r²SCAN gives Pd2Al(100) (Pnma, #62) (film 8.1 angstroms in thickness) a DOS within ~0.2 eV of EF of 0.413 states/eV per atom.

r2SCAN+SOC predicts that Ti2Bi(100) (I4/mmm, #139) (film 4.1 angstroms in thickness) has a DOS within ~0.2 eV of EF of 1.864 states/eV per atom.